First-principles data

TlBi3O4I2 (Amm2) by r2SCAN shifted to the HSE06 gap+SOC => refractive index n along [100] at λ = 589 nm 3.10, refractive index along the b axis at 589 nm 3.07, index of refraction for c-polarized light (589 nm) 2.68
Na2MoF8 (P1) by r2SCAN shifted to the HSE06 gap => RI at 589 nm (vibration direction 44° from a) 1.61, refractive index for 589 nm light polarised at an angle of 36° to the b-axis 1.63, refractive index at 589 nm approximately along c* 1.63
KErP2S7 (P21/c) by r2SCAN shifted to the HSE06 gap => RI at 589 nm (vibration direction 7° from a) 2.23, refractive index along the b axis at 589 nm 2.32, refractive index at 589 nm approximately along c* 2.39
K3Dy3PaS8 (R-3m) by r2SCAN+rVV10 shifted to the HSE06 gap => no(589 nm) 2.31, index of refraction for c-polarized light (589 nm) 2.07
FrAg3F6 (P1) by r2SCAN shifted to the HSE06 gap => refractive index for 589 nm light polarised at an angle of 46° to the b-axis 2.16, n at 589 nm along the indicatrix axis 46° from the crystallographic c axis 2.46, RI at 589 nm (vibration direction 44° from a) 3.83
NaBaBi (P-62m) by r2SCAN shifted to the HSE06 gap+SOC => no(589 nm) 3.95, index of refraction for c-polarized light (589 nm) 3.62
KFe2I8 (C2/m) by r2SCAN+U+rVV10 shifted to the HSE06 gap => refractive index at 589 nm nearly parallel to a* 2.21, refractive index along the b axis at 589 nm 2.47, n at 589 nm along the indicatrix axis 4° from the crystallographic c axis 3.09
Ba3Fe2ZrO8 (P-3m1) by r2SCAN+U shifted to the HSE06 gap => no(589 nm) 1.98, index of refraction for c-polarized light (589 nm) 2.13
Na2Sc2ZrSe6 (C2/m) by r2SCAN+rVV10 shifted to the HSE06 gap => refractive index at 589 nm normal to the ab plane 2.61, refractive index n along [100] at λ = 589 nm 3.15, refractive index along the b axis at 589 nm 3.16
NdSe2 (P21/c) by r2SCAN+rVV10 shifted to the HSE06 gap => refractive index n along [100] at λ = 589 nm 3.17, index of refraction for c-polarized light (589 nm) 4.94, refractive index along the b axis at 589 nm 5.02
Na2Sr3PuO6 (C2/m) by r2SCAN shifted to the HSE06 gap => refractive index for 589 nm light polarised at an angle of 3° to the b-axis 1.82, RI at 589 nm (vibration direction 4° from a) 1.83, refractive index at 589 nm approximately along c* 1.88
K2LiMgCl5 (Cmc21) by r2SCAN+rVV10 shifted to the HSE06 gap => refractive index n along [100] at λ = 589 nm 1.65, refractive index along the b axis at 589 nm 1.65, index of refraction for c-polarized light (589 nm) 1.64